First-principles data

Task: estimate the HSE result for Li_i-Fe_Ga in GaN (charge 0, spin 2, about Cs symmetry, nucleus: Ga with 4 N at 1.91 to 1.96 Å, 3.06 Å from the atom with the most spin, mean of 2 alike).
Answer: e²qQ/h for ⁶⁹Ga -8.00 MHz, EFG asymmetry parameter η 0.62, net spin within the atom's Voronoi cell 0.009 electrons, PAW-sphere s spin population of the atom 0.002 electrons, local p-channel spin population (PAW-sphere projection) 0.003 electrons and d-orbital spin population in the atom's PAW sphere 0.003 electrons